Simulation summary

We ran SG4 on a neutral Li interstitial in In2Ga6N7Sb in Pm (32-atom cell) and found that its density of electronic states g(E) within roughly 0.4 eV on either side of the Fermi level is 0.105 states/eV per atom.
When Sc$_\text{i}^{0}$ in rhombohedral Sc$_{2}$C in No. 166 (simulation box of 36 atoms) is calculated with HSE06, the density of electronic states g(E) within roughly 0.4 eV on either side of the Fermi level is 0.374 states/eV per atom.
When Zn$_\text{Zr}^{0}$ in cubic ZrCoZnIn in No. 216 (simulation box of 32 atoms) is calculated with r2SCAN+rVV10, the density of electronic states g(E) within roughly 0.4 eV on either side of the Fermi level is 0.516 states/eV per atom, the spin polarization ratio near the Fermi energy is -43.50 %, the total spin moment m$_{s}$ of the cell is 8.169 Bohr magnetons and the maximum local spin moment is 1.504 Bohr magnetons.
We ran HISS on Hf$_\text{Sc}$ in trigonal CaScPt$_{2}$Ga$_{2}$ in No. 164 (on 1 of 6 sublattice sites) and found that its density of electronic states g(E) within roughly 0.4 eV on either side of the Fermi level is 0.427 states/eV per atom.
We ran MGGAC on Va$_\text{N}^{0}$ (site 2 of 4) in tetragonal Ti$_{3}$V$_{2}$CN$_{4}$ in No. 107 (simulation box of 50 atoms) and found that its density of electronic states g(E) within roughly 0.4 eV on either side of the Fermi level is 0.449 states/eV per atom.
We ran HSE06 on Si$_\text{Cr}$ in cubic TiCr$_{2}$ in No. 227 (on 1 of 16 sublattice sites) and found that its density of electronic states g(E) within roughly 0.4 eV on either side of the Fermi level is 0.549 states/eV per atom.
We ran PBEsol on orthorhombic ScPdCu in No. 63 and found that its density of electronic states g(E) within roughly 0.4 eV on either side of the Fermi level is 0.638 states/eV per atom.
We ran optPBE-vdW on B$_\text{i}^{0}$ in hexagonal Ti$_{3}$FePd$_{12}$ in No. 187 (simulation box of 48 atoms) and found that its density of electronic states g(E) within roughly 0.4 eV on either side of the Fermi level is 0.523 states/eV per atom, its spin polarization ratio near the Fermi energy is -34.67 % and its maximum local spin moment is 3.276 Bohr magnetons.
When P$_\text{C}$ (site 5 of 6) in trigonal Ta$_{3}$MoSi$_{2}$C$_{6}$ in No. 156 (on 1 of 24 sublattice sites) is calculated with r2SCAN+SOC, the density of electronic states g(E) within roughly 0.4 eV on either side of the Fermi level is 0.380 states/eV per atom.
We ran PBEsol on Va$_\text{Mn}^{0}$ in orthorhombic MnCoB$_{2}$ in No. 26 (simulation box of 32 atoms) and found that its density of electronic states g(E) within roughly 0.4 eV on either side of the Fermi level is 0.738 states/eV per atom, its spin polarization ratio near the Fermi energy is -28.26 %, its total spin moment m$_{s}$ of the cell is 12.36 Bohr magnetons and its maximum local spin moment is 1.706 Bohr magnetons.
We ran r2SCAN+D3(BJ) on Si$_\text{Al}$ in trigonal Sr$_{3}$Al$_{2}$SnO$_{9}$ in No. 164 (16.7% Si doping) (remark: doubtful: the average over energy may be far from the value at the Fermi level itself, and can even change the other way) and found that its density of electronic states g(E) within roughly 0.4 eV on either side of the Fermi level is 0.495 states/eV per atom.
We ran AM05 on Ru$_\text{In}$ in InTe-II (on 1 of 16 sublattice sites) and found that its density of electronic states g(E) within roughly 0.4 eV on either side of the Fermi level is 0.410 states/eV per atom.
When Sn$_\text{Si}^{0}$ (site 2 of 3) in monoclinic ordered Sn$_{0.25}$Si$_{0.75}$ in No. 12 (simulation box of 32 atoms) is calculated with r²SCAN, the density of electronic states g(E) within roughly 0.4 eV on either side of the Fermi level is 0.141 states/eV per atom.
We ran BEEF-vdW on Va$_\text{Ta}^{0}$ in rhombohedral Ti$_{2}$TaNbC$_{4}$ in No. 166 (simulation box of 32 atoms) and found that its density of electronic states g(E) within roughly 0.4 eV on either side of the Fermi level is 0.281 states/eV per atom.
We ran HSE12 on monoclinic Sr$_{3}$Cu$_{4}$Al$_{2}$ in No. 12 and found that its density of electronic states g(E) within roughly 0.4 eV on either side of the Fermi level is 0.375 states/eV per atom.
We ran vdW-DF3-opt1 on tetragonal Au$_{2}$LiPO$_{4}$ in No. 82 and found that its density of electronic states g(E) within roughly 0.4 eV on either side of the Fermi level is 0.450 states/eV per atom.
We ran PBEsol on cubic Ag$_{6}$BiPSe$_{8}$ in No. 216 and found that its density of electronic states g(E) within roughly 0.4 eV on either side of the Fermi level is 0.480 states/eV per atom and its ΔH$_{mix}$ relative to Ag$_{3}$BiSe$_{4}$ (P$\bar{4}$3m) and Ag$_{3}$PSe$_{4}$ (P$\bar{4}$3m) is 28.25 meV/atom.
When a neutral Au-on-Sb antisite (next to 2 Co) in Co3AuSb12 in R-3 (32-atom cell) is calculated with HSE06, the density of electronic states g(E) within roughly 0.4 eV on either side of the Fermi level is 0.231 states/eV per atom.
We ran HSE06 on a neutral C vacancy (site 5 of 5) in NbSi4C5 in P3m1 (70-atom cell) and found that its density of electronic states g(E) within roughly 0.4 eV on either side of the Fermi level is 0.168 states/eV per atom.
We ran HSE03 on 6R-TaS2 in R3m and found that its density of electronic states g(E) within roughly 0.4 eV on either side of the Fermi level is 0.455 states/eV per atom.
When Hf substituting for Ti in MgTiCu4In2 in P4/mmm (1 in 4) is calculated with TM, the density of electronic states g(E) within roughly 0.4 eV on either side of the Fermi level is 0.345 states/eV per atom.
When a neutral Sr-on-Ca antisite in SrCa2Zn2Si2 in R-3m (28-atom cell) is calculated with PBEsol, the density of electronic states g(E) within roughly 0.4 eV on either side of the Fermi level is 0.478 states/eV per atom.
We ran r2SCAN+D3(BJ)+SOC on rock salt InAs and found that its density of electronic states g(E) within roughly 0.4 eV on either side of the Fermi level is 0.513 states/eV per atom.
When Sb substituting for Nb in Zr3NbTe8 in R-3m (1 in 4) is calculated with r²SCAN, the density of electronic states g(E) within roughly 0.4 eV on either side of the Fermi level is 0.396 states/eV per atom.
When Va$_\text{Si}^{0}$ (site 5 of 5) in γ-Ni$_{31}$Si$_{12}$ (simulation box of 43 atoms) is calculated with AM05, the density of electronic states g(E) within roughly 0.4 eV on either side of the Fermi level is 0.754 states/eV per atom.
When Re substituting for Nb in 1T-NbSe2 in P-3m1 (1 in 9) is calculated with HSEsol, the density of electronic states g(E) within roughly 0.4 eV on either side of the Fermi level is 0.336 states/eV per atom.
We ran rev-vdW-DF2 on a neutral Pt vacancy (site 1 of 3) in Sr2Pt4AlSi3 in P-4m2 (30-atom cell) and found that its density of electronic states g(E) within roughly 0.4 eV on either side of the Fermi level is 0.502 states/eV per atom.
When Al$_\text{Ga}$ in cubic Rh$_{7}$Ga in No. 225 (on 1 of 4 sublattice sites) is calculated with HSE12s, the density of electronic states g(E) within roughly 0.4 eV on either side of the Fermi level is 0.632 states/eV per atom.
When TaIr5Al4 in P4/mmm is calculated with r2SCAN+D3(BJ), the density of electronic states g(E) within roughly 0.4 eV on either side of the Fermi level is 0.187 states/eV per atom.
When rhombohedral Sc$_{4}$Rh$_{2}$CoZn in No. 166 is calculated with r²SCAN, the density of electronic states g(E) within roughly 0.4 eV on either side of the Fermi level is 0.508 states/eV per atom.
When Va$_\text{Ir}^{0}$ (8-fold site) in tetragonal Ir$_{2}$Ni$_{3}$Cu$_{3}$Al$_{8}$ in No. 99 (simulation box of 32 atoms) is calculated with BLYP, the density of electronic states g(E) within roughly 0.4 eV on either side of the Fermi level is 0.304 states/eV per atom.
We ran HSE06 on Cl substituting for Se in In2GaTe2Se in C2 (1 in 5) and found that its density of electronic states g(E) within roughly 0.4 eV on either side of the Fermi level is 0.279 states/eV per atom.